Crystal & System & Theory & Remark & Result \\
\hline
near-interface Si dangling bond with three Si back-bonds at HfSiO₄/Si(001) & 0.6 Å into the Si from interface 1, the upper (001) face of Si against HfSiO4, total charge 0, reaction: Si-H + HF → Si-F + H2 & HISS & one path at one site in one model; not checked against measurements & barrier for the forward reaction 1.54 eV; activation energy of the reverse reaction 1.80 eV; EFS − EIS -0.26 eV \\
interfacial Si dangling bond (C₃ back-bonds) at nitrided SiO₂ on polar 4H-SiC & 0.7 Å into the 4H-SiC from interface 1, the Si face, (0001), of 4H-SiC against nitrided SiO2, total charge 0, reaction: Si• + HCl → Si-Cl + H & DFT (r2SCAN) & one path at one site in one model; not checked against measurements & barrier for the forward reaction 0.15 eV; activation energy of the reverse reaction 0.59 eV; EFS − EIS -0.44 eV \\
regular hafnium–oxygen bond near the interface of HfO₂ on germanium(001) & 1.8 Å into the amorphous HfO2 from interface 1, the upper (001) face of Ge against HfO2, total charge 0, reaction: among the atoms of Hf-O + H2O, a step that breaks Ge-Ge, O-Hf, O-Hf, Hf-O and O-H and forms Ge-O, Hf-O, Hf-O and O-H & RPBE & one path at one site in one model; a more direct path may be much lower; an end point may not be fully relaxed; the path dips below its start; not checked against measurements & barrier for the forward reaction 1.65 eV \\
intact Ge–O bond near the interface between GeO₂ and Ge(001) & 1.4 Å into the amorphous GeO2 from interface 1, total charge 0, reaction: among the atoms of Ge-O + H2O, a step that breaks Ge-O and O-H and forms Ge-O and O-H & RPBE & one path at one site in one model; a more direct path may be much lower; more than one step, with one saddle converged; not checked against measurements & barrier for the forward reaction 0.86 eV; activation energy of the reverse reaction 0.40 eV \\
threefold-coordinated Si with two O and one Si neighbours and an unpaired dangling bond, near the SiO₂/Si(001) interface (model 2) & 0.9 Å into the amorphous SiO2 from interface 1, total charge 0, reaction: Si-H + H2S → Si-SH + H2 & hybrid DFT (HSE06) & one path at one site in one model; not checked against measurements & barrier for the forward reaction 1.74 eV; activation energy of the reverse reaction 1.35 eV; EFS − EIS 0.38 eV \\
near-interfacial O vacancy in the Al₂O₃/InP(001) heterostructure (In-terminated substrate) & 2.5 Å into the amorphous Al2O3 from interface 1, the upper cation-terminated (001) face of InP against Al2O3, total charge +1, reaction: H in the O vacancy → the vacancy + H on a nearby anion & HISS & one path at one site in one model; not checked against measurements & barrier for the forward reaction 1.81 eV; activation energy of the reverse reaction 0.42 eV; EFS − EIS 1.39 eV \\
intact Si–O bond near the interface between Si₄O₅N₂ and Si(001) & 1.4 Å into the amorphous Si4O5N2 from interface 1, total charge 0, reaction: among the atoms of Si-O + H2O, a step that breaks O-H and forms Si-O and O-H & HISS & one path at one site in one model; a more direct path may be much lower; an end point may not be fully relaxed; not checked against measurements & barrier for the forward reaction 2.02 eV; activation energy of the reverse reaction 1.19 eV \\
an O vacancy near the interface of SiO2 on the polar faces of GaN & 1.2 Å into the amorphous SiO2 from interface 1, the Ga face, (0001), of GaN against SiO2, total charge 0, reaction: the O vacancy + H2 → 2 H on its cations & DFT (r2SCAN) & one path at one site in one model; more than one step, with one saddle converged; not checked against measurements & barrier for the forward reaction 1.60 eV; activation energy of the reverse reaction 2.48 eV \\
As dangling bond backed by two Ga and one As, near the Al₂O₃/As-terminated GaAs(001) interface & 1.6 Å into the GaAs from interface 2, the lower As-terminated (001) face of GaAs against Al2O3, total charge 0, reaction: As-H + H2O → As-OH + H2 & HISS & one path at one site in one model; a route with other bond changes is lower; an end point may not be fully relaxed; more than one step, with one saddle converged; the path dips below its start; a lower spin state wasn't relaxed; not checked against measurements & barrier for the forward reaction 2.79 eV \\
O dangling bond backed by one Si near the amorphous SiO₂/monolayer MoS₂ interface & 2.4 Å into the amorphous SiO2 from interface 2, total charge 0, reaction: O-H → bare O + H on a nearby anion & RPBE & one path at one site in one model; not checked against measurements & barrier for the forward reaction 2.30 eV; activation energy of the reverse reaction 0.23 eV; EFS − EIS 2.07 eV \\
O monovacancy close to the am-Al₂O₃/beta-Ga₂O₃(2̄01) heterointerface & 1.0 Å into the amorphous Al2O3 from interface 2, total charge 0, reaction: the O vacancy + H2 → 2 H on its cations & hybrid DFT (HSE06) & one path at one site in one model; not checked against measurements & barrier for the forward reaction 1.07 eV; activation energy of the reverse reaction 2.89 eV; EFS − EIS -1.82 eV \\
vacant O site near the boundary between non-crystalline HfO₂ and non-crystalline SiO₂ & 2.0 Å into the amorphous HfO2 from interface 2, total charge +1, reaction: H in the O vacancy → the vacancy + H on a nearby anion & DFT (r2SCAN) & one path at one site in one model; not checked against measurements & barrier for the forward reaction 3.25 eV; activation energy of the reverse reaction 0.71 eV; EFS − EIS 2.55 eV \\
AsGaIn≡As• near Al₂O₃ on As-terminated In₀.₅Ga₀.₅As(001) & 1.4 Å into the In0.5Ga0.5As from interface 2, the lower As-terminated (001) face of In0.5Ga0.5As against Al2O3, total charge 0, reaction: As-H → H in one of that atom's back bonds & RPBE & one path at one site in one model; the bonds that change differ from those named; the reactants have a lower arrangement; not checked against measurements & barrier for the forward reaction 0.44 eV; EFS − EIS -0.78 eV \\
a regular Hf-O bond near the interface of orthorhombic Hf0.5Zr0.5O2(100) on amorphous SiO2 & 0.2 Å into the orthorhombic Hf0.5Zr0.5O2 from interface 1, total charge 0, reaction: among the atoms of Hf-O + HF, a step that breaks Zr-O, Hf-O, Hf-O, Hf-O, Si-O and F-H and forms Zr-O, Hf-O, Hf-O, Si-F and O-H & HISS & one path at one site in one model; a more direct path may be much lower; an end point may not be fully relaxed; not checked against measurements & barrier for the forward reaction 1.61 eV \\
near-interface oxygen vacancy in the a-Al₂O₃/ZnO(112̄0) stack & 5.3 Å into the amorphous Al2O3 from interface 1, total charge +2, reaction: H in the O vacancy + H on a nearby anion → the vacancy + H2 & hybrid DFT (HSE06) & one path at one site in one model; the reactants have a lower arrangement; not checked against measurements & barrier for the forward reaction 0.24 eV; EFS − EIS -0.61 eV \\
regular O atom near the interface of SiO2 on Si0.75Ge0.25(001) strained to Si & 0.5 Å into the amorphous SiO2 from interface 1, total charge +1, reaction: H in a bond of the channel → H on the interface's O & HISS & one path at one site in one model; the reactants have a lower arrangement; not checked against measurements & barrier for the forward reaction 1.60 eV; EFS − EIS 0.11 eV \\
near-interface Ge dangling bond with two Si and one Ge back-bonds at SiO₂ on strain-relaxed Si₀.₅Ge₀.₅(001) & 0.5 Å into the Si0.5Ge0.5 from interface 2, total charge 0, reaction: Ge-H + H′2 → Ge-H′ + HH′ & DFT (r2SCAN) & one path at one site in one model; the same calculation in HSE06 missed its lab check & barrier for the forward reaction 2.17 eV; activation energy of the reverse reaction 2.17 eV; EFS − EIS 0.00 eV \\
V_O near the a-Al₂O₃/1L-MoS₂ interface & 2.1 Å into the amorphous Al2O3 from interface 1, total charge +1, reaction: H in the O vacancy → the vacancy + H on a nearby anion & HISS & one path at one site in one model; an end point may not be fully relaxed; may include a change elsewhere in the stack; not checked against measurements & barrier for the forward reaction 2.52 eV; activation energy of the reverse reaction 1.68 eV; EFS − EIS 0.85 eV \\
regular aluminum–oxygen bond near the interface of Al₂O₃ on germanium(001) & 0.9 Å into the amorphous Al2O3 from interface 1, the upper (001) face of Ge against Al2O3, total charge 0, reaction: Al-O + H2O → Al-OH + H-O & DFT (r2SCAN) & one path at one site in one model; an end point may not be fully relaxed; more than one step, with one saddle converged; the path dips below its start; not checked against measurements & barrier for the forward reaction 0.54 eV \\
a Si dangling bond (backed by three Si) near the interface of HfO2 on Si(001) & 0.7 Å into the Si from interface 2, the lower (001) face of Si against HfO2, total charge 0, reaction: Si-H + NH3 → Si-NH2 + H2 & RPBE & one path at one site in one model; an end point may not be fully relaxed; more than one step, with one saddle converged; not checked against measurements & barrier for the forward reaction 1.05 eV \\
O vacancy near the HfO₂/SiO₂/Si₀.₇₅Ge₀.₂₅(001) interface (Si₀.₇₅Ge₀.₂₅ strained to Si) & 0.7 Å into the amorphous SiO2 from interface 1, the upper (001) face of Si0.75Ge0.25 against SiO2, total charge 0, reaction: Si-Si + HF → Si-F + H-Si & DFT (r2SCAN) & one path at one site in one model; not checked against measurements & barrier for the forward reaction 1.11 eV \\
ordinary Al–O bond near the interface between the Al₂SiO₅ film and the GaN(0001) surface & 1.4 Å into the amorphous Al2SiO5 from interface 1, the Ga face, (0001), of GaN against Al2SiO5, total charge 0, reaction: Al-O + H2 → Al-H + H-O & r2SCAN+rVV10 & one path at one site in one model; the bonds that change differ from those named; not checked against measurements & barrier for the forward reaction 2.60 eV; activation energy of the reverse reaction 0.56 eV; EFS − EIS 2.04 eV \\
regular Si-O bonding site near the all-amorphous interface of Al₂O₃ on SiO₂ & 0.4 Å into the amorphous Al2O3 from interface 1, total charge 0, reaction: Si-O + H2O → Si-OH + H-O & RPBE & one path at one site in one model; not checked against measurements & barrier for the forward reaction 2.55 eV; activation energy of the reverse reaction 2.10 eV; EFS − EIS 0.45 eV \\
V_N near the interface of coherently strained Al₀.₂₅Ga₀.₇₅N on GaN(0001) & 6.2 Å into the GaN from interface 2, the N face, (000-1), of GaN against Al0.25Ga0.75N, total charge +2, reaction: H in the N vacancy → the vacancy + H on a nearby anion & DFT (r2SCAN) & one path at one site in one model; not checked against measurements & barrier for the forward reaction 2.30 eV \\
regular Zn-O bonding site near the all-amorphous interface of HfO₂ on InGaZn₄O₇ & 1.9 Å into the amorphous InGaZn4O7 from interface 2, total charge 0, reaction: Zn-O + H2O → Zn-OH + H-O & RPBE & one path at one site in one model; the top is that of the reactants' approach, before the bond breaks; not checked against measurements & barrier for the forward reaction 0.88 eV; activation energy of the reverse reaction 0.32 eV \\
an O vacancy near the interface of SiO2 on the polar faces of Al0.25Ga0.75N & 1.1 Å into the amorphous SiO2 from interface 2, the N face, (000-1), of Al0.25Ga0.75N against SiO2, total charge 0, reaction: Si-Si + H2O → Si-OH + H-Si & RPBE & one path at one site in one model; the bonds that change differ from those named; an end point may not be fully relaxed; more than one step, with one saddle converged; the reactants have a lower arrangement; not checked against measurements & barrier for the forward reaction 2.21 eV \\
a Ga dangling bond (backed by three N) near the interface of HfO2 on GaN(0001) & 0.7 Å into the GaN from interface 1, the Ga face, (0001), of GaN against HfO2, total charge 0, reaction: Ga• + HF → Ga-F + H & HISS & one path at one site in one model; the released atom ends up bonded, not free; not checked against measurements & barrier for the forward reaction 0.73 eV \\
Ga dangling bond with two Sb and one O back-bond near the Al₂O₃/Ga-terminated GaSb(001) interface & 0.2 Å into the GaSb from interface 1, the upper cation-terminated (001) face of GaSb against Al2O3, total charge 0, reaction: Ga• + HF → Ga-F + H & hybrid DFT (HSE06) & one path at one site in one model; the released atom ends up bonded, not free; an end point may not be fully relaxed; more than one step, with one saddle converged; the path dips below its start; the reactants have a lower arrangement; not checked against measurements & barrier for the forward reaction 0.70 eV \\
near-interface C dangling bond backed by three Si, Al₂O₃ on 4H-SiC(0001) & 0.9 Å into the 4H-SiC from interface 2, the C face, (000-1), of 4H-SiC against Al2O3, total charge 0, reaction: C-H → bare C + H in a nearby bond & RPBE & one path at one site in one model; may include a change elsewhere in the stack; the same calculation in HSE06 missed its lab check & barrier for the forward reaction 2.94 eV; activation energy of the reverse reaction 0.64 eV; EFS − EIS 2.30 eV \\
interfacial Si dangling bond with two Si and one Ge neighbours at HfO₂/SiO₂ on Si₀.₅Ge₀.₅(001) coherently strained to Si & 0.5 Å into the Si0.5Ge0.5 from interface 1, the upper (001) face of Si0.5Ge0.5 against SiO2, total charge 0, reaction: Si-H → bare Si + H in a nearby bond & DFT (r2SCAN) & one path at one site in one model; the same calculation in HSE06 missed its lab check & barrier for the forward reaction 2.44 eV \\